DFT results

Q: What does HSE06-D3(BJ) on r2SCAN+rVV10 geometries give for a bilayer of PtSSe (Se-Pt-S from the bottom) on H-MoTe2 in AbA AbC stacking (anion positions in capital letters, lowest plane first, strained to remove the lattice mismatch) (remark: not checked against measurements; sensitive to the layer spacing, which this method didn't relax)?
A: The energy with respect to AbA BcA stacking is 179.42 meV per unit cell.